DFT results

[HSE06 at r2SCAN's lattice] InP, complex of a Si-on-In substitution and an In monovacancy, C1 geometry, q = -1: mean distance from Si to 4 P neighbours (for the defect's Si, 64-site cell, one k-point) = 2.311 Å